Calculated properties

[r2SCAN on HSE06 geometries] zincblende SiGe, point defect Ag_Si, ordered alloy, spin-1 center in the -1 charge state, nearly C_3v symmetric (remark: the ground state is unsure): total silver spin population = 0.28 electrons, total germanium spin population = 1.19 electrons, total silicon spin population = 0.53 electrons